DFT results

When a bilayer with WSSe on top of MoSe2 is calculated with r2SCAN+rVV10 with HSE06 band edges, the band offset CBM(WSSe) − CBM(MoSe2) is 0.492 eV.
We ran r2SCAN+rVV10 with HSE06 band edges on a bilayer with PtTeSe on top of WTe2 and found that its band offset CBM(PtTeSe) − CBM(WTe2) is -0.688 eV.
We ran r2SCAN+rVV10 with HSE06 band edges on a bilayer with PtO2 on top of MgAl2S4 and found that its band offset CBM(PtO2) − CBM(MgAl2S4) is -1.83 eV.
We ran r2SCAN+rVV10 with HSE06 band edges on a bilayer with MoO3 on top of WSeS (remark: unreliable, as it has next to no gap) and found that its band offset CBM(MoO3) − CBM(WSeS) is -1.76 eV.
We ran r2SCAN+rVV10 with HSE06 band edges on a bilayer with ZrSeS on top of GaS and found that its band offset CBM(ZrSeS) − CBM(GaS) is -1.35 eV.
We ran r2SCAN+rVV10 with HSE06 band edges on Sb2Te3 on MoS2 and found that its band offset CBM(Sb2Te3) − CBM(MoS2) is -0.380 eV.
When a bilayer with PtSTe on top of WS2 is calculated with r2SCAN+rVV10 with HSE06 band edges, the band offset CBM(PtSTe) − CBM(WS2) is -0.00903 eV.
We ran r2SCAN+rVV10 with HSE06 band edges on a bilayer with SiH on top of Sb2Te3 and found that its band offset CBM(SiH) − CBM(Sb2Te3) is 1.80 eV.